First-principles data

monoclinic gallium(III) oxide, P_O, charge 0, spin 1/2, on the O site with 3 Ga at a mean 1.91 Å, about Cs symmetry, nucleus: Ga with 5 O at 1.95 to 2.18 Å and 1 P at 2.27 Å, 2.27 Å from the atom with the most spin, mean of 2 alike by HSE06 (remark: this charge is never the stable one; the isotropic part lacks core polarization) => isotropic ⁶⁹Ga hyperfine coupling a 29.8 MHz, axial ⁶⁹Ga hyperfine coupling b (A∥ = a + 2b) 5.68 MHz